{"formula": "ordered Hg0.5Zn0.5Se0.5Te0.5", "sg": "P3m1", "xc": "PET-OMat-S (machine-learned potential)", "minimum optical phonon frequency ω_min at the Γ point (imaginary modes negative) [cm^-1]": 14.40}
{"formula": "SrCu3S4", "sg": "Cmmm", "xc": "TM", "remark": "doubtful: it includes the strain energy of another functional's geometry", "formation energy [eV/atom]": -0.5}